Relaxed structures from a DFT study of Mn on Si's site at the Frank partial of interstitial type in Si (Fd-3m)

They can include metastable forms and reference structures, such as a clean host or a free molecule. Learned potentials proposed many of the starting structures, and made any amorphous part.

The defect in the dipole's cell (MnSi623, charge -1, net moment 4 μB), relaxed in r2SCAN:
624
Lattice="20.0514 -20.3168 -0.0005 20.2121 20.3168 -0.0013 0 0 15.3992" pbc="T T T"
Si 25.353 -12.397 0.018
Si 18.651 -9.758 0.019
Si 14.12 -9.158 0.008
Si 20.9 -9.01 0.036
Si 14.138 -6.767 0.044
Si 25.573 6.79 0.031
Si 18.799 9.02 0.035
Si 25.584 9.183 -0.002
Si 21.048 9.771 0.014
Si 14.332 12.398 0.019
Si 25.371 -10.055 0.051
Si 27.655 -9.528 0.091
Si 27.654 -7.149 0.099
Si 20.931 -6.657 0.071
Si 29.912 -6.558 0.1
Si 23.212 -5.97 0.085
Si 16.374 -5.896 0.065
Si 29.958 -4.163 0.117
Si 23.269 -3.592 0.117
Si 16.39 -3.516 0.112
Si 25.567 -2.903 0.128
Si 11.801 -2.811 0.12
Si 18.671 -2.737 0.117
Si 21.051 2.749 0.113
Si 27.937 2.863 0.094
Si 23.331 3.529 0.098
Si 16.456 3.602 0.131
Si 23.339 5.911 0.055
Si 16.498 5.978 0.092
Si 9.776 6.559 0.126
Si 18.778 6.668 0.07
Si 12.041 7.141 0.111
Si 12.037 9.523 0.091
Si 14.321 10.055 0.053
Si 25.642 -0.484 0.197
Si 18.726 -0.365 0.179
Si 21.006 0.377 0.171
Si 14.168 2.893 0.161
Si 9.755 4.162 0.174
Si 27.91 0.368 0.286
Si 14.178 0.472 0.274
Si 11.915 -0.294 0.426
Si 8.291 -1.336 1.478
Si 31.498 1.468 1.513
Si 6.003 -1.135 1.605
Si 33.726 -1.123 1.686
Si 5.943 1.126 1.661
Si 33.741 1.146 1.687
Si 3.831 1.954 1.748
Si 37.782 1.978 1.746
Si 22.07 18.352 1.742
Si 19.721 -19.146 1.762
Si 17.55 -15.996 1.849
Si 6.383 -4.763 1.844
Si 8.502 -3.631 1.843
Si 35.835 -1.945 1.773
Si 22.124 16.01 1.84
Si 19.92 19.158 1.763
Si 24.112 -16.063 1.875
Si 19.746 -15.205 1.864
Si 26.44 -13.254 1.942
Si 13.098 -13.176 1.88
Si 19.751 -12.873 1.903
Si 15.275 -12.212 1.898
Si 21.986 -12.145 1.921
Si 15.282 -9.86 1.93
Si 10.812 -9.566 1.896
Si 17.509 -9.009 1.948
Si 10.858 -7.188 1.891
Si 33.336 -4.752 1.913
Si 35.626 -4.246 1.881
Si 31.226 3.725 1.887
Si 6.357 4.737 1.9
Si 33.329 4.826 1.861
Si 28.849 7.225 1.889
Si 22.198 9.031 1.941
Si 28.89 9.601 1.893
Si 24.425 9.891 1.92
Si 17.701 12.155 1.919
Si 24.43 12.249 1.887
Si 19.936 12.884 1.898
Si 26.613 13.228 1.867
Si 19.93 15.216 1.859
Si 28.74 -10.444 2.021
Si 22.013 -9.809 1.958
Si 24.289 -9.181 1.977
Si 30.998 -7.491 2.016
Si 24.318 -6.816 2.008
Si 17.528 -6.649 1.985
Si 26.6 -6.2 2.027
Si 12.98 -6.027 1.972
Si 19.792 -5.877 1.999
Si 12.971 -3.592 2.034
Si 19.831 -3.513 2.035
Si 22.123 -2.785 2.043
Si 15.233 -2.735 2.044
Si 24.5 2.748 2.021
Si 19.894 3.528 2.034
Si 26.753 3.62 2.009
Si 19.922 5.893 1.997
Si 26.733 6.057 1.96
Si 13.108 6.205 2.039
Si 22.185 6.668 1.976
Si 15.389 6.825 2.014
Si 8.693 7.494 2.036
Si 15.409 9.188 1.98
Si 17.684 9.819 1.957
Si 10.954 10.445 2.017
Si 13.254 13.246 1.952
Si 26.658 -3.791 2.052
Si 28.941 -3.144 2.078
Si 22.182 -0.409 2.082
Si 24.474 0.346 2.102
Si 17.582 0.421 2.11
Si 17.604 2.798 2.057
Si 10.79 3.155 2.133
Si 13.071 3.798 2.076
Si 15.312 -0.34 2.17
Si 28.946 -0.694 2.328
Si 10.871 0.717 2.428
Si 8.816 -0.066 3.341
Si 30.945 0.139 3.337
Si 5.022 -1.923 3.552
Si 32.563 -1.568 3.628
Si 7.137 1.596 3.585
Si 34.693 1.95 3.618
Si 20.74 -18.344 3.694
Si 2.865 -1.158 3.659
Si 36.838 -1.142 3.694
Si 2.828 1.155 3.673
Si 36.833 1.172 3.693
Si 18.922 18.354 3.702
Si 20.823 -16.002 3.785
Si 23.041 -15.265 3.803
Si 16.471 -15.221 3.785
Si 23.076 -12.951 3.843
Si 16.435 -12.9 3.819
Si 18.647 -12.095 3.833
Si 11.958 -10.221 3.824
Si 9.708 -6.535 3.806
Si 5.177 -4.212 3.76
Si 9.726 -4.145 3.791
Si 32.258 -3.86 3.822
Si 7.44 3.88 3.822
Si 29.974 4.204 3.807
Si 34.519 4.241 3.776
Si 29.987 6.583 3.815
Si 32.127 7.734 3.806
Si 25.583 9.185 3.849
Si 27.742 10.258 3.818
Si 21.049 12.112 3.826
Si 27.783 12.621 3.798
Si 23.261 12.923 3.808
Si 16.614 12.957 3.844
Si 23.221 15.245 3.77
Si 16.643 15.271 3.806
Si 18.858 16.011 3.784
Si 25.356 -12.393 3.867
Si 25.375 -10.049 3.901
Si 18.654 -9.754 3.87
Si 27.66 -9.52 3.941
Si 14.12 -9.158 3.858
Si 20.903 -9.006 3.886
Si 14.139 -6.767 3.894
Si 20.932 -6.655 3.92
Si 23.211 -5.967 3.935
Si 16.375 -5.895 3.914
Si 27.92 2.842 3.943
Si 23.333 3.526 3.941
Si 23.339 5.91 3.902
Si 16.498 5.978 3.941
Si 18.778 6.669 3.919
Si 25.57 6.792 3.881
Si 18.799 9.02 3.884
Si 12.037 9.523 3.94
Si 21.048 9.771 3.863
Si 14.323 10.048 3.907
Si 14.337 12.389 3.874
Si 27.661 -7.137 3.951
Si 29.924 -6.551 3.956
Si 29.947 -4.152 3.989
Si 23.265 -3.59 3.966
Si 16.392 -3.515 3.961
Si 25.555 -2.882 3.981
Si 11.801 -2.811 3.97
Si 18.673 -2.736 3.964
Si 18.736 -0.365 4.019
Si 21.022 0.376 4.004
Si 21.053 2.749 3.959
Si 14.168 2.893 4.009
Si 16.456 3.602 3.979
Si 9.754 4.161 4.024
Si 9.775 6.558 3.976
Si 12.04 7.141 3.96
Si 25.574 -0.457 4.072
Si 14.177 0.472 4.121
Si 27.844 0.319 4.179
Si 11.914 -0.295 4.274
Si 8.286 -1.336 5.328
Si 31.396 1.364 5.354
Si 5.996 -1.135 5.458
Si 5.932 1.126 5.516
Si 33.683 1.158 5.503
Si 19.751 -19.147 5.63
Si 35.845 -1.942 5.624
Si 33.739 -1.104 5.567
Si 3.818 1.953 5.607
Si 37.823 1.983 5.626
Si 22.077 18.35 5.598
Si 19.93 19.158 5.625
Si 24.11 -16.065 5.726
Si 17.56 -15.991 5.706
Si 19.754 -15.202 5.718
Si 13.083 -13.2 5.728
Si 15.266 -12.227 5.747
Si 10.811 -9.566 5.748
Si 10.857 -7.188 5.742
Si 6.381 -4.762 5.695
Si 33.33 -4.729 5.749
Si 35.625 -4.244 5.727
Si 8.501 -3.631 5.693
Si 31.195 3.662 5.702
Si 6.355 4.737 5.75
Si 33.312 4.792 5.706
Si 28.84 7.231 5.745
Si 28.886 9.606 5.746
Si 24.429 12.251 5.738
Si 19.938 12.883 5.75
Si 26.612 13.229 5.719
Si 19.933 15.215 5.713
Si 22.127 16.009 5.692
Si 26.439 -13.254 5.792
Si 19.755 -12.871 5.755
Si 21.989 -12.144 5.772
Si 15.276 -9.87 5.78
Si 22.013 -9.808 5.808
Si 24.288 -9.182 5.828
Si 17.505 -9.015 5.798
Si 17.524 -6.654 5.835
Si 12.98 -6.028 5.822
Si 19.787 -5.88 5.848
Si 19.921 5.892 5.846
Si 26.726 6.052 5.809
Si 22.184 6.668 5.824
Si 22.197 9.031 5.79
Si 15.411 9.185 5.833
Si 17.686 9.817 5.808
Si 24.424 9.893 5.771
Si 17.704 12.153 5.772
Si 13.253 13.261 5.793
Si 28.741 -10.443 5.87
Si 31.001 -7.492 5.87
Si 24.314 -6.818 5.857
Si 26.594 -6.2 5.877
Si 26.636 -3.791 5.903
Si 12.971 -3.592 5.884
Si 19.825 -3.516 5.884
Si 28.914 -3.145 5.946
Si 22.115 -2.787 5.893
Si 15.234 -2.735 5.893
Si 22.15 -0.41 5.941
Si 24.483 2.749 5.876
Si 17.603 2.797 5.904
Si 19.893 3.528 5.881
Si 26.742 3.612 5.86
Si 13.072 3.797 5.926
Si 13.109 6.204 5.888
Si 15.391 6.822 5.865
Si 8.692 7.494 5.885
Si 10.956 10.444 5.867
Si 15.313 -0.34 6.015
Si 17.583 0.421 5.952
Si 24.422 0.35 5.972
Si 10.792 3.154 5.983
Si 28.84 -0.701 6.208
Si 10.875 0.716 6.276
Si 8.821 -0.066 7.188
Si 30.861 0.083 7.201
Si 5.018 -1.923 7.408
Si 7.144 1.596 7.43
Si 32.531 -1.579 7.48
Si 2.86 -1.158 7.52
Si 2.821 1.155 7.54
Si 36.794 1.173 7.531
Si 34.642 1.944 7.458
Si 20.731 -18.346 7.573
Si 20.823 -16.003 7.641
Si 16.462 -15.227 7.635
Si 5.177 -4.212 7.612
Si 9.727 -4.146 7.641
Si 36.828 -1.141 7.553
Si 29.969 4.174 7.644
Si 34.506 4.236 7.627
Si 27.783 12.621 7.649
Si 23.221 15.245 7.624
Si 18.854 16.013 7.634
Si 18.915 18.357 7.557
Si 23.041 -15.266 7.655
Si 23.075 -12.952 7.695
Si 16.429 -12.905 7.67
Si 25.355 -12.395 7.718
Si 18.641 -12.099 7.683
Si 11.957 -10.229 7.673
Si 18.65 -9.758 7.72
Si 14.117 -9.163 7.708
Si 20.898 -9.011 7.736
Si 14.136 -6.771 7.743
Si 9.708 -6.535 7.656
Si 32.251 -3.871 7.671
Si 7.441 3.88 7.671
Si 29.988 6.565 7.656
Si 25.566 6.792 7.73
Si 32.124 7.723 7.656
Si 18.8 9.019 7.736
Si 25.581 9.185 7.698
Si 21.048 9.77 7.714
Si 27.74 10.258 7.671
Si 21.049 12.112 7.678
Si 14.334 12.4 7.72
Si 23.26 12.923 7.66
Si 16.613 12.96 7.694
Si 16.638 15.274 7.656
Si 25.373 -10.052 7.751
Si 27.658 -9.523 7.79
Si 27.656 -7.141 7.8
Si 20.926 -6.66 7.77
Si 29.919 -6.558 7.807
Si 23.205 -5.972 7.785
Si 16.372 -5.898 7.764
Si 29.938 -4.16 7.841
Si 23.251 -3.596 7.817
Si 16.388 -3.518 7.811
Si 25.536 -2.887 7.835
Si 11.802 -2.811 7.819
Si 18.668 -2.739 7.814
Si 21.043 2.749 7.81
Si 27.901 2.829 7.796
Si 23.321 3.53 7.794
Si 16.458 3.6 7.829
Si 23.333 5.912 7.753
Si 16.499 5.976 7.792
Si 9.777 6.558 7.824
Si 18.779 6.667 7.77
Si 12.042 7.139 7.809
Si 12.039 9.521 7.788
Si 14.323 10.055 7.753
Si 25.528 -0.463 7.932
Si 18.718 -0.367 7.871
Si 20.992 0.376 7.857
Si 14.17 2.893 7.859
Si 9.755 4.162 7.873
Si 14.182 0.472 7.971
Si 11.918 -0.295 8.124
Si 27.788 0.304 8.057
Si 8.294 -1.336 9.176
Si 31.367 1.352 9.193
Si 6.006 -1.134 9.306
Si 33.7 -1.107 9.431
Si 5.949 1.126 9.364
Si 33.651 1.155 9.36
Si 19.69 -19.146 9.492
Si 6.383 -4.762 9.545
Si 8.503 -3.63 9.543
Si 35.814 -1.938 9.477
Si 3.839 1.955 9.454
Si 37.74 1.971 9.498
Si 31.184 3.651 9.547
Si 22.121 16.011 9.543
Si 22.059 18.353 9.455
Si 19.905 19.159 9.488
Si 24.113 -16.063 9.576
Si 17.544 -16.001 9.559
Si 19.742 -15.21 9.568
Si 26.44 -13.254 9.642
Si 13.078 -13.209 9.58
Si 19.746 -12.877 9.605
Si 15.26 -12.233 9.598
Si 21.982 -12.149 9.622
Si 15.272 -9.875 9.63
Si 10.81 -9.571 9.597
Si 17.5 -9.02 9.648
Si 10.857 -7.192 9.591
Si 33.324 -4.73 9.603
Si 35.618 -4.242 9.578
Si 6.358 4.738 9.6
Si 33.302 4.781 9.561
Si 28.845 7.214 9.593
Si 22.197 9.03 9.642
Si 28.889 9.594 9.593
Si 24.424 9.892 9.621
Si 17.701 12.156 9.623
Si 24.43 12.249 9.587
Si 19.935 12.885 9.6
Si 26.612 13.23 9.569
Si 13.25 13.259 9.643
Si 19.928 15.218 9.564
Si 28.74 -10.445 9.719
Si 22.008 -9.814 9.658
Si 24.283 -9.187 9.677
Si 31 -7.502 9.716
Si 24.308 -6.824 9.707
Si 17.52 -6.658 9.685
Si 26.588 -6.208 9.727
Si 12.98 -6.03 9.672
Si 19.782 -5.884 9.699
Si 26.626 -3.801 9.75
Si 12.971 -3.593 9.734
Si 19.817 -3.521 9.736
Si 22.104 -2.791 9.746
Si 15.233 -2.736 9.744
Si 24.471 2.748 9.725
Si 19.892 3.527 9.735
Si 26.728 3.614 9.709
Si 19.921 5.891 9.698
Si 26.722 6.051 9.657
Si 13.109 6.205 9.738
Si 22.184 6.667 9.678
Si 15.391 6.823 9.713
Si 8.693 7.493 9.734
Si 15.41 9.187 9.679
Si 17.685 9.819 9.658
Si 10.956 10.438 9.715
Si 28.902 -3.154 9.792
Si 22.119 -0.414 9.79
Si 24.374 0.349 9.819
Si 17.583 0.42 9.811
Si 17.603 2.796 9.757
Si 10.792 3.155 9.832
Si 13.073 3.797 9.775
Si 15.313 -0.341 9.87
Si 28.823 -0.71 10.045
Si 10.877 0.717 10.126
Si 8.824 -0.068 11.039
Si 30.818 0.11 11.069
Si 5.027 -1.924 11.253
Si 7.15 1.596 11.283
Si 20.743 -18.345 11.398
Si 32.486 -1.568 11.352
Si 2.871 -1.158 11.361
Si 36.773 -1.144 11.425
Si 2.831 1.154 11.374
Si 36.69 1.169 11.414
Si 34.497 1.903 11.389
Si 18.873 18.361 11.416
Si 20.822 -16.004 11.487
Si 23.04 -15.266 11.504
Si 16.443 -15.242 11.486
Si 23.073 -12.953 11.543
Si 16.417 -12.917 11.521
Si 18.631 -12.107 11.533
Si 11.957 -10.231 11.523
Si 9.708 -6.536 11.505
Si 5.177 -4.213 11.46
Si 9.727 -4.146 11.49
Si 32.241 -3.869 11.522
Si 7.443 3.881 11.521
Si 29.971 4.159 11.501
Si 34.483 4.21 11.486
Si 29.993 6.551 11.507
Si 32.122 7.722 11.507
Si 25.583 9.184 11.548
Si 27.743 10.255 11.517
Si 21.049 12.112 11.527
Si 27.785 12.619 11.497
Si 23.261 12.922 11.509
Si 16.608 12.963 11.545
Si 23.221 15.244 11.471
Si 16.632 15.279 11.509
Si 18.847 16.015 11.484
Si 25.353 -12.398 11.567
Si 25.37 -10.055 11.6
Si 18.644 -9.765 11.569
Si 27.655 -9.529 11.639
Si 14.117 -9.163 11.558
Si 20.893 -9.017 11.586
Si 27.653 -7.15 11.648
Si 14.137 -6.771 11.594
Si 20.921 -6.665 11.62
Si 23.199 -5.98 11.635
Si 16.372 -5.898 11.615
Si 27.893 2.827 11.637
Si 23.337 5.911 11.606
Si 16.498 5.978 11.642
Si 18.778 6.668 11.62
Si 25.569 6.791 11.582
Si 18.799 9.019 11.585
Si 12.038 9.52 11.639
Si 21.048 9.771 11.564
Si 14.322 10.052 11.602
Si 14.332 12.395 11.569
Si 29.918 -6.575 11.651
Si 29.933 -4.185 11.675
Si 23.246 -3.605 11.667
Si 16.389 -3.518 11.662
Si 25.53 -2.903 11.684
Si 11.802 -2.811 11.669
Si 18.669 -2.739 11.668
Si 18.724 -0.366 11.731
Si 21.004 0.376 11.723
Si 21.048 2.749 11.664
Si 14.169 2.893 11.71
Si 23.327 3.529 11.651
Si 16.457 3.602 11.68
Si 9.757 4.162 11.723
Si 9.777 6.558 11.675
Si 12.042 7.139 11.659
Si 25.483 -0.482 11.757
Si 27.707 0.305 11.843
Si 14.18 0.472 11.823
Si 11.917 -0.295 11.975
Si 8.294 -1.337 13.027
Si 6.006 -1.135 13.155
Si 5.945 1.126 13.211
Si 31.048 1.216 13.229
Si 19.723 -19.149 13.314
Si 35.727 -1.921 13.345
Si 33.409 1.132 13.291
Si 3.833 1.954 13.299
Si 37.785 1.973 13.303
Si 22.073 18.35 13.292
Si 19.924 19.157 13.317
Si 24.112 -16.064 13.425
Si 17.548 -16.001 13.403
Si 19.743 -15.208 13.415
Si 13.069 -13.219 13.432
Si 15.252 -12.236 13.448
Si 10.811 -9.568 13.445
Si 10.857 -7.19 13.44
Si 6.383 -4.764 13.394
Si 35.608 -4.234 13.428
Si 8.502 -3.632 13.392
Si 33.579 -1.126 13.36
Si 31.165 3.576 13.4
Si 6.357 4.737 13.449
Si 33.272 4.767 13.407
Si 28.851 7.22 13.44
Si 28.89 9.597 13.441
Si 24.43 12.249 13.437
Si 19.935 12.885 13.448
Si 26.613 13.227 13.417
Si 19.928 15.217 13.41
Si 22.123 16.008 13.39
Si 26.439 -13.255 13.491
Si 19.747 -12.877 13.453
Si 21.982 -12.15 13.47
Si 15.272 -9.876 13.48
Si 22.007 -9.815 13.507
Si 24.282 -9.191 13.527
Si 17.5 -9.019 13.498
Si 17.523 -6.657 13.535
Si 12.98 -6.028 13.521
Si 19.786 -5.882 13.55
Si 33.322 -4.74 13.45
Si 19.922 5.892 13.548
Si 26.732 6.054 13.507
Si 22.184 6.668 13.528
Si 22.197 9.031 13.491
Si 15.409 9.188 13.53
Si 17.684 9.819 13.507
Si 24.425 9.891 13.471
Si 17.701 12.155 13.47
Si 13.246 13.254 13.49
Si 28.739 -10.446 13.569
Si 30.996 -7.501 13.569
Si 24.307 -6.829 13.555
Si 26.586 -6.219 13.575
Si 26.639 -3.818 13.593
Si 12.971 -3.592 13.584
Si 19.824 -3.518 13.587
Si 28.909 -3.16 13.605
Si 22.115 -2.789 13.599
Si 15.233 -2.735 13.595
Si 24.491 2.747 13.58
Si 17.603 2.797 13.607
Si 19.892 3.528 13.586
Si 26.749 3.618 13.562
Si 13.072 3.798 13.626
Si 13.109 6.205 13.589
Si 15.39 6.825 13.564
Si 8.692 7.492 13.584
Si 10.954 10.439 13.566
Si 28.865 -0.706 13.678
Si 22.153 -0.412 13.657
Si 15.312 -0.34 13.72
Si 24.429 0.346 13.688
Si 17.581 0.421 13.663
Si 10.792 3.155 13.683
Si 10.876 0.718 13.976
Si 8.822 -0.067 14.888
Si 5.024 -1.924 15.101
Si 7.146 1.596 15.131
Si 34.599 1.929 15.13
Si 20.74 -18.345 15.242
Si 2.868 -1.159 15.207
Si 36.814 -1.146 15.235
Si 2.828 1.154 15.222
Si 36.764 1.169 15.206
Si 18.904 18.357 15.241
Si 20.822 -16.003 15.334
Si 16.449 -15.232 15.33
Si 5.178 -4.213 15.309
Si 9.727 -4.146 15.34
Si 32.342 -1.589 15.283
Mn 30.45 0.005 15.284
Si 34.492 4.225 15.318
Si 27.785 12.618 15.347
Si 23.221 15.244 15.32
Si 18.85 16.013 15.33
Si 23.04 -15.267 15.352
Si 23.074 -12.953 15.392
Si 16.426 -12.908 15.366
Si 18.639 -12.1 15.381
Si 11.96 -10.222 15.372
Si 9.708 -6.536 15.355
Si 32.277 -3.895 15.389
Si 7.442 3.881 15.371
Si 30.008 4.19 15.356
Si 30.002 6.572 15.357
Si 32.127 7.735 15.357
Si 27.744 10.254 15.366
Si 21.049 12.112 15.376
Si 23.261 12.922 15.358
Si 16.61 12.961 15.391
Si 16.633 15.276 15.351
